{"formula": "ScInS3", "case": "Zr substituting for Sc in a sheet, 1 in 4", "xc": "PBEsol", "remark": "doubtful", "electron work function [eV]": 4.85}
{"formula": "(11-20) TaNb2C2 surface", "sg": "R-3m", "case": "d_slab = 7.8 Å", "xc": "rev-vdW-DF2", "electron work function [eV]": 3.75}
{"formula": "(11-20) MnNi3Ga2 surface", "sg": "P-3m1", "case": "d_slab = 8.1 Å", "xc": "vdW-DF2", "electron work function [eV]": 4.96}
{"formula": "Rh7Co2", "sg": "P-31m", "case": "(10-10) surface, 7.9 Å film", "xc": "optB86b-vdW", "remark": "not the ground state", "electron work function [eV]": 4.66}
{"formula": "(0001) La2Pd6P surface", "sg": "R-3m", "case": "d_slab = 5.7 Å", "xc": "optB88-vdW", "electron work function [eV]": 4.53}
{"formula": "(100) SrScPd2Al surface", "sg": "I-4m2", "case": "d_slab = 8.5 Å", "xc": "vdW-DF", "electron work function [eV]": 2.72}
{"formula": "(11-20) LiTbSe2 surface", "sg": "R-3m", "case": "d_slab = 6.0 Å", "xc": "PBEsol", "electron work function [eV]": 4.10}
{"formula": "(010) SrLaO4 surface", "sg": "Cm", "case": "d_slab = 10.1 Å", "xc": "HISS", "electron work function [eV]": 5.22}
{"formula": "(001) HfPd8Al2 surface", "sg": "Immm", "case": "d_slab = 6.1 Å", "xc": "r²SCAN", "electron work function [eV]": 4.71}
{"formula": "GdCuGa3", "sg": "I4mm", "case": "(100) surface, 4.1 Å film", "xc": "PBEsol+SOC", "electron work function [eV]": 4.35}
{"formula": "Sc2Al3Ge2", "case": "thin (100)-oriented layer, slab thickness of about 10 Å, surface indexed in the ordered cell", "xc": "r²SCAN", "electron work function [eV]": 4.01}
{"formula": "(11-20) V4AuAlC2 surface", "sg": "P-6m2", "case": "d_slab = 5.8 Å", "xc": "EV93", "electron work function [eV]": 3.58}